Computed values

orthorhombic silver aluminum oxide, +1% uniaxial strain along [010] by DFT (r2SCAN) -> onset of strong absorption (10 per μm) 4.108 eV, reflectance at 589 nm 11.42 %, refractive index at 589 nm 2.014, extinction coefficient at 589 nm 0.104, refractive index at 193 nm 2.080, extinction coefficient at 193 nm 0.538
MgAl2SnO6 (P-3m1) by B3PW91 -> onset of strong absorption (10 per μm) 6.465 eV, reflectance at 589 nm 7.285 %, refractive index at 589 nm 1.738, extinction coefficient at 589 nm 0.047, refractive index at 193 nm 1.944, extinction coefficient at 193 nm 0.145